## F6 Si1 Sn1 [Fm-3m]
r2SCAN+SOC results
valence spin splitting: 0.00 meV
valence spin splitting coefficient α: 0.00 eV Å
conduction spin splitting: 0.00 meV
conduction spin splitting coefficient α: 0.00 eV Å

## Ba5 N5 Ta1 [Pbcm]
r2SCAN+SOC results
valence spin splitting: 0.00 meV
valence spin splitting coefficient α: 0.00 eV Å
conduction spin splitting: 0.00 meV
conduction spin splitting coefficient α: 0.00 eV Å